Simulation summary

Zr₃Bi₂Sn (space group #63) by PBEsol (remark: without LO-TO splitting) → highest optical phonon frequency at Γ 199 1/cm
Ca2Zn5Al2 (space group P4/mmm) by PET-OMAD-S (machine-learned potential) (remark: without LO-TO splitting) → highest optical phonon frequency at Γ 309 1/cm